Computed values

Within r²SCAN, an O atom (bonded to 2 In, 1 Ga and 1 Zn; 3.42 Å from the defect) at interstitial H (charge -1; as a hydroxyl; nearest metals Zn at 2.4 Å, In at 2.6 Å, In at 3.0 Å, Ga at 3.2 Å and Ga at 3.2 Å) in a-InGaZnO4 (low density, 5.24 g/cc) (remark: not checked against measurements; a learned potential made the glass; metals trap two of the electrons, and in HSE06 such forms are almost never as stable as charge +1; includes a lasting rearrangement of the glass; without the cell's charged background, about 0.2 eV higher per unit of positive charge; with the core hole its sign may differ) is found to have an initial-state O 1s binding-energy shift (relative to its element's mean in the defect-free film) of 0.35 eV and an initial-state O 1s binding-energy shift (relative to the same atom without the defect) of -0.17 eV. Within r2SCAN+rVV10, In_Sn in free-standing puckered monolayer SnSe (remark: one charge is never the lowest in HSE06 (negative U); such values missed their lab check) is found to have a transition level above valence band (+1/0) of 0.48 eV, a transition level below conduction band (+1/0) of 0.91 eV, a transition level relative to the vacuum level (+1/0) of -4.17 eV, a transition level above valence band (0/-1) of 0.53 eV, a transition level below conduction band (0/-1) of 0.86 eV and a transition level relative to the vacuum level (0/-1) of -4.12 eV. W substituting for Si at the coincidence interface of tetragonal WSi2(110) with Si-terminated 3C-SiC(111) (one antisite atom per 0.71 nm², matched at 4:9 surface cells, rotated by 0.2°, SiC strained by -1.7% and -2.5%) was studied in r²SCAN (remark: not checked against measurements; an idealized interface, with no sites tried inside the SiC), where its segregation energy from a substitutional site in bulk WSi2 (negative if bound) (most stable site) equals -3.51 eV. Mg-doped, O-deficient tetragonal HfO2 (P42/nmc) with Mg on 3.12% of cation sites and compensating vacancies on 1.56% of O sites (clamped to the polar phase's (001) plane at -2% biaxial strain, in its own lowest orientation, one quasi-random Hf31MgO63 cell) was studied in LDA (remark: the same calculation in r2SCAN+rVV10 missed its lab check; the cell is held, and may deform if free; functionals disagree widely), where its mean static permittivity (at fixed strain) equals 47.9, its static permittivity normal to the film (at fixed strain, with its fourfold axis along the film's normal) equals 19.0, its lowest principal static permittivity (at fixed strain) equals 18.9, its middle principal static permittivity (at fixed strain) equals 52.3 and its highest principal static permittivity (at fixed strain) equals 72.5. An Ir_Si center in 4H-carborundum (P63mc, no. 186) (4H polytype, hexagonal (h) Si site, charge +1, no free-carrier scattering, 1e20 defects/cm³) was studied in r2SCAN + T-matrix and Boltzmann transport (remark: this method missed its lab check on dopants that give free carriers; the defect's scattering is probably a little low), where its mean phonon-defect scattering rate from the force-constant change alone (2 THz) equals 0.049 ns⁻¹, its mean phonon-defect scattering rate from the force-constant change alone (3 THz) equals 0.27 ns⁻¹, its mean phonon-defect scattering rate from the force-constant change alone (4 THz) equals 0.97 ns⁻¹, its mean phonon-defect scattering rate from the force-constant change alone (6 THz) equals 10 ns⁻¹, its mean phonon-defect scattering rate from the force-constant change alone (8 THz) equals 110 ns⁻¹ and its mean phonon-defect scattering rate from the force-constant change alone (12 THz) equals 54 ns⁻¹. Within DD-RSH-CAM, a C_N center in h-boron nitride is found to have a distance from the C atom to its nearest neighbour, B (charge +1) of 1.55 Å, a displacement of the C atom from the lattice site (charge +1) of 0.01 Å, a distance from the C atom to its nearest neighbour, B (charge 0) of 1.52 Å and a displacement of the C atom from the lattice site (charge 0) of 0.01 Å. the gas-phase reaction Pt(acac)2 → Pt(acac) + acac (acac: acetylacetonato) was studied in ωB97M-V//PBE0-D3(BJ) (remark: not checked against measurements), where its bond dissociation enthalpy at 298 K equals 451.5 kJ/mol, its Gibbs energy of reaction at 298 K and 1 bar equals 379 kJ/mol, its Gibbs energy of reaction at 500 K and 1 bar equals 328 kJ/mol and its Gibbs energy of reaction at 700 K and 1 bar equals 278 kJ/mol. Within GGA-PBEsol, perovskite BaTiO3:Y,Ta (1 Y_Ti + 1 Ta_Ti per 8 f.u.) (lowest arrangement found, stress-free, space group Cm, pseudocubic axes a ≤ b ≤ c) (remark: not checked against measurements; the cell is polar, so this may be a frozen ferroelectric's response; includes local shifts around the defects) is found to have an ionic polarization from formal charges of 24.9 μC/cm². Within r²SCAN, the Σ53 (6-41)[11-2] symmetric tilt grain boundary in rock-salt TiN (remark: not checked against measurements) is found to have a work of separation to the crystal's plain, relaxed faces of 3.07 J/m² and a work of cleaving the perfect crystal on the boundary's planes of 5.48 J/m². gaseous RhI(CO)2 (name: dicarbonyliodorhodium) was studied in ωB97M-V//ωB97X-D3(BJ), where its root-mean-square radius of the extra electron's orbital in the relaxed anion equals 2.0 Å. Hf9Ni11 (I4/m) (r2SCAN structure) was studied in LAK, where its mean Fermi velocity equals 2.87 ×10⁵ m/s. Within r2SCAN-D4/SMD//B3LYP-D4, H2O2 + Te(GeH3)(GeH2OH) → H2O + Te(GeH3)(OGeH2OH) (in water) (undissociated molecules at 1 mol/L in pure water, no explicit solvent) (remark: checked against only a few measurements) is found to have a Gibbs energy of reaction at 25 °C of -228.6 kJ/mol.